Simulation summary

Hf3GeO8 (P2/m), neutral O-site vacancy (site 4 of 4), 24-site supercell by sX-LDA -> calculated widest gap near the Fermi level 3.094 eV, calculated gap between filled and empty levels 0.443 eV
Rb2SbF5 (Cmcm), (001) surface, 13.6 Å film by HISS+SOC -> calculated band gap 6.13 eV